Computed values

DFT (PBEsol) predicts that the band of the Si-H stretch of SiH3 bonded to Ge (2 modes per cell) at the reacting site after the step Si2H6(g) → SiH3* + SiH3* (at two bonded surface atoms (bare Ge and bare Ge)) on otherwise H-saturated Si(110) surface (1.3 nm² surface cell) (remark: the product may have lower forms) has a ⟨d⟩ of the stretching bonds of 1.496 Å.